Compound	Space group	Case	Theory	Remark	Result
α-cristobalite SiO2(101) surface with 4.9 single silanols/nm²	-	etch step (*O)3SiF + Cl2(g) → (*O)2SiClF + *OCl (Cl2 breaking the Si-O back bond), 1.63 nm² supercell	rev-vdW-DF2//r2SCAN+rVV10	not checked against measurements	adsorption energy of the pre-reaction complex (negative if exothermic) -0.36 eV; reaction energy ΔEr (product relative to isolated reactants) 1.93 eV; ΔEr for the best of the sites examined (separated reactants to product) 1.72 eV
the reaction H2O* → OH* + H* on Ru(0001) precovered with 1.9 (Cp) per nm²	-	1.59 nm² cell	r2SCAN+rVV10//rev-vdW-DF2	the same calculation in rev-vdW-DF2 missed its lab check on clean surfaces' barriers	barrier height from the adsorbed reactant to the transition state 0.64 eV; reverse barrier height, Eb,rev, from products at infinite separation on the surface 1.27 eV
adsorbed HI on a bare monoclinic HfO2 (-111) surface	-	adsorbed as the whole molecule, 0.76 per square nanometre	RPBE-D3//r2SCAN+rVV10	not checked against measurements; at best metastable, as a reacted form is lower in r2SCAN+rVV10	energy of adsorption, negative when adsorption is favorable -0.42 eV
Al2O3-on-Al0.25Ga0.75N heterostructure with (0001) substrate orientation	-	O atom (bonded to 3 Al at 1.76 to 2.04 Å; 2.1 Å from the defect's centre; 3.1 Å into the amorphous Al2O3 from the interface at the Ga face (0001) of Al0.25Ga0.75N) at an O vacancy (charge +2; 3.6 Å into the amorphous Al2O3 from the interface at the Ga face (0001) of Al0.25Ga0.75N) in a stack	HSE06	one small model of the interface; the glass has partly ordered; includes a wider rearrangement of the stack	IAO atomic charge of oxygen in the electronic ground state -0.89 e
COOH(ads) → CO2(ads) + H(ads) on Al-terminated Ni2Al3(10-11)	-	-	r2SCAN+rVV10//rev-vdW-DF2	not checked against measurements	surface reaction energy ΔE, each adsorbate in its own cell -0.86 eV
AlN	-	Hf-on-Al substitution complexed with a N self-interstitial, ground-state configuration in each charge state	r²SCAN	not checked against measurements	relaxation volume for q = -2, EF at the VBM 17.2 Å^3; relaxation volume of the defect with charge -2, electron chemical potential at the CBM 3.7 Å^3; rate of change of the formation energy with equibiaxial tensile strain in (001), charge -2, Fermi level at the top of the valence band -661 meV/%; strain derivative of the defect formation energy for uniaxial stress along [100] (tensile strain positive), charge state -2, EF at the VBM, minimum over defect orientations -258 meV/%; maximum strain derivative of the defect formation energy over orientations, uniaxial tension along [100], charge state -2, Fermi level at the VBM -191 meV/%
W	Im-3m	Zn randomly substituted for W, c = 6.0/100 per lattice site	PBEsol	-	RMS atomic displacement from lattice sites 0.03 Å; largest principal lattice strain in any cell vs. the perfect crystal at the same volume (±2 points) 0.1 %
a Si dangling bond (backed by two O and one Ge) near the interface of SiO2 on Ge(001)	-	1.1 Å into the amorphous SiO2 from interface 2, total charge 0, reaction: Si• + H2 → Si-H + H	RPBE	one path at one site in one model; the bonds that change differ from those named; the released atom ends up bonded, not free; an end point may not be fully relaxed; the path dips below its start; the same calculation in HSE06 missed its lab check	initial-state energy relative to the isolated neutral dangling bond and gas-phase H2 -0.31 eV